RuZn$_6$ (#225)
functional: r2SCAN meta-GGA
cell parameter a: 7.469 Å

CaMg$_5$Cu$_2$(010) surface (#71), 12.3 Å film
functional: r2SCAN-L
remark: doubtful
average DOS within approximately ±0.2 eV of the Fermi level: 0.607 states/eV per atom

Y$_2$Cu$_3$Zn$_4$Al (#115), neutral Cu antisite on the Zn site (Cu$_{Zn}$) (site 1 of 3), 40-atom cell, from the pure elements
functional: DFT (PBEsol)
remark: doubtful: it relaxed to a cell whose proportions differ from the given one's by over 8%
energy of formation: 0.34 eV

Hf$_5$Al (#189)
functional: r2SCAN meta-GGA
E$_{form}$: -0.12 eV per atom

BaMgAu$_2$Zn$_2$ (#164)
functional: DFT (PBEsol)
remark: without LO-TO splitting
highest phonon wavenumber at q = 0 (without LO–TO splitting): 218 cm⁻¹

TaRhSi(100) surface (#62), 9.5 Å film
functional: r2SCAN meta-GGA
average nearest-neighbor distance: 2.467 Å
film thickness (nucleus to nucleus): 9.171 Å
shortest interatomic contact: 2.350 Å

Nb$_5$Si$_3$ (#69)
functional: r2SCAN-L
average DOS within approximately ±0.4 eV of the Fermi level: 0.409 states/eV per atom

PdAg$_4$Sn(010) surface (#12), 6.4 Å film
functional: HSE12s
remark: doubtful: it includes the strain energy of another functional's geometry
γ$_{surf}$: 0.83 J/m²

V5S4 (I4/m), (101) surface, 5.9 Å film
functional: DFT (PBEsol)
average DOS within approximately ±0.2 eV of the Fermi level: 0.703 states/eV per atom

Hf$_2$AlN MAX phase(11$\bar{2}$0) surface, 7.9 Å film
functional: r2SCAN meta-GGA
average DOS within approximately ±0.2 eV of the Fermi level: 0.517 states/eV per atom

Ti$_3$Al (#194), Sb atom occupying a Ti lattice site (Sb$_{Ti}$), 1 in 18
functional: HSE06 hybrid DFT
remark: doubtful: it includes the strain energy of another functional's geometry
substitution energy E$_{sub}$: -0.24 eV

MgVPd$_{14}$ (#123), neutral Pd vacancy (Vac$_{Pd}$) (site 2 of 5), 32-atom cell
functional: r2SCAN meta-GGA
average DOS within approximately ±0.4 eV of the Fermi level: 1.091 states/eV per atom
spin polarisation near the Fermi level: 22.85 %
cell spin magnetic moment: 0.190 μ_B
highest spin magnetic moment among all atomic sites: 1.730 μ_B